First-principles data

Task: estimate the PBEsol result for CoFe (space group R-3m) (uniaxial strain ε = +0.75% along [0001]) (remark: doubtful).
Answer: density of states within about 0.2 eV of the Fermi energy 1.260 states/eV per atom and spin polarization ratio near the Fermi energy -33.05 %

Q: What does LDA give for In2NP (space group P-6m2) (remark: doubtful)?
A: The density of states within about 0.2 eV of the Fermi energy is 0.232 states/eV per atom.

Task: estimate the PBEsol result for ReMoO6 (space group P4/mmm) (under biaxial strain of +2% in the (001) plane).
Answer: density of states within about 0.2 eV of the Fermi energy 0.158 states/eV per atom

Task: estimate the PBEsol result for ZrTaC2 (space group R-3m).
Answer: density of states within about 0.2 eV of the Fermi energy 0.283 states/eV per atom and avg. Fermi velocity vF 7.259 10⁵ m/s

Q: What does r²SCAN give for B2 ZrRu (under biaxial strain of +2.4% in the (001) plane)?
A: The density of states within about 0.2 eV of the Fermi energy is 0.285 states/eV per atom, the avg. Fermi velocity vF is 6.626 10⁵ m/s, the strain energy Es is 24.67 meV per atom and the ⟨σ∥⟩ (tension positive) is 9.249 GPa.

Task: estimate the LAK result for iron carbonate (FeCO3) (space group R-3c) (under an applied pressure of 5 GPa).
Answer: density of states within about 0.2 eV of the Fermi energy 0.765 states/eV per atom, spin polarization ratio near the Fermi energy -100 % and largest atomic spin magnetic moment 3.680 μB
Measurements on FeCO3 (calcite type, R-3c) at ambient pressure find an ordered moment of 5 μB (for Fe, neutron diffraction).

Q: What does PBEsol give for Sn2Si3C4Ge (space group P3m1) (under biaxial strain of -0.75% in the (0001) plane)?
A: The density of states within about 0.2 eV of the Fermi energy is 0.154 states/eV per atom.

Task: estimate the PBE result for Mg2Bi (space group P6/mmm) (remark: doubtful).
Answer: density of states within about 0.2 eV of the Fermi energy 0.545 states/eV per atom and avg. Fermi velocity vF 8.908 10⁵ m/s

Task: estimate the LDA result for VTi3Si3Ge (space group Pm).
Answer: density of states within about 0.2 eV of the Fermi energy 0.523 states/eV per atom

Task: estimate the PBE result for Y2Li2MgSn (space group P3m1) (lattice parameters set to Y2Ag2MgSn values).
Answer: density of states within about 0.2 eV of the Fermi energy 0.892 states/eV per atom

Q: What does PBE give for Co4Pd (space group Immm)?
A: The density of states within about 0.2 eV of the Fermi energy is 1.115 states/eV per atom, the spin polarization ratio near the Fermi energy is -73.86 % and the largest atomic spin magnetic moment is 1.780 μB.

Task: estimate the LDA result for SnSbF (space group P-6m2) (under an applied pressure of 4 GPa).
Answer: density of states within about 0.2 eV of the Fermi energy 0.432 states/eV per atom and avg. Fermi velocity vF 7.512 10⁵ m/s

Q: What does r2SCAN+D4 give for CuSbCl2I2 (space group P3m1) (under an applied pressure of 2 GPa)?
A: The density of states within about 0.2 eV of the Fermi energy is 0.588 states/eV per atom.

Q: What does LDA give for orthorhombic arsenic (uniaxial strain ∥ [001]: +3%, transverse dimensions constant)?
A: The density of states within about 0.2 eV of the Fermi energy is 0.068 states/eV per atom, the strain energy Es is 2.638 meV per atom and the uniaxial stress (tension positive) is 1.351 GPa.

Task: estimate the LDA result for L12 NbZn3.
Answer: density of states within about 0.2 eV of the Fermi energy 0.341 states/eV per atom and avg. Fermi velocity vF 5.545 10⁵ m/s

Q: What does PW91 give for NiAs-type NiTe (space group P63/mmc)?
A: The density of states within about 0.2 eV of the Fermi energy is 0.590 states/eV per atom and the avg. Fermi velocity vF is 5.000 10⁵ m/s.

Q: What does PBE give for Sn2PbSi (space group R3m) (lattice parameters set to Sn2GeSi values)?
A: The density of states within about 0.2 eV of the Fermi energy is 0.134 states/eV per atom.

Q: What does PBE give for AgCuAl2 (space group P4mm) (uniaxial strain ε = -3% along [100])?
A: The density of states within about 0.2 eV of the Fermi energy is 0.361 states/eV per atom.

Task: estimate the optB88-vdW result for fluorite-type nickel disilicide.
Answer: density of states within about 0.2 eV of the Fermi energy 0.303 states/eV per atom and avg. Fermi velocity vF 7.118 10⁵ m/s

Q: What does WC give for trigonal barium disilicide (space group P-3m1) (shear strain of +1.5% between the [11-20] and [0001] directions)?
A: The density of states within about 0.2 eV of the Fermi energy is 0.368 states/eV per atom, the strain energy Es is 0.918 meV per atom and the τ_shear is 0.797 GPa.

Task: estimate the PBE result for ordered W0.875Mo0.125 (space group C2/m) (uniaxial strain ε = +1.6% along [010]).
Answer: density of states within about 0.2 eV of the Fermi energy 0.481 states/eV per atom, strain energy Es 4.396 meV per atom and uniaxial stress (tension positive) 5.632 GPa

Task: estimate the r²SCAN result for CuO (space group P42/mnm).
Answer: density of states within about 0.2 eV of the Fermi energy 0.970 states/eV per atom

Q: What does r2SCAN+rVV10 give for Zr6CoGa2 (space group P-62m)?
A: The density of states within about 0.2 eV of the Fermi energy is 1.106 states/eV per atom.

Task: estimate the LDA result for La2AlGaS6 (space group P4/mmm) (remark: doubtful).
Answer: density of states within about 0.2 eV of the Fermi energy 0.187 states/eV per atom